Within HISS, a neutral Co vacancy in CaCo3B2 in P6/mmm (36-atom cell) is found to have a density of states within about 0.4 eV of the Fermi level of 0.142 states/eV per atom.

A Rb substitutional on Ba in double perovskite OsNiBa2O6 (substituted fraction x = 1/8) was studied in r2SCAN, where its density of states within about 0.4 eV of the Fermi level equals 0.353 states/eV per atom, its spin polarisation near the Fermi level equals 98.04 %, its net spin moment of the cell equals 15 μB and its largest spin moment on one atom equals 1.741 μB.